First-principles data

According to MS2, the (100) surface of tetragonal Ge3 La1 Rh1 in I4mm (4.4 Å thick) has a near-Fermi-level density of states (DOS, window half-width ≈ 0.2 eV) of 0.665 states/eV per atom. At the GGA-PBEsol level, the (001) surface of face-centered cubic Ti (4.1 Å thick) shows a near-Fermi-level density of states (DOS, window half-width ≈ 0.2 eV) of 1.401 states/eV per atom. At the GGA-PBE level, trigonal Al1 Cu1 Ni1 in P3m1 shows a near-Fermi-level density of states (DOS, window half-width ≈ 0.2 eV) of 0.534 states/eV per atom and an average vF of 4.899 10⁵ m/s. At the GGA-PBEsol level, the (11-20) surface of Cu6Zn in R-3m (6.4 Å film) shows a near-Fermi-level density of states (DOS, window half-width ≈ 0.2 eV) of 0.369 states/eV per atom.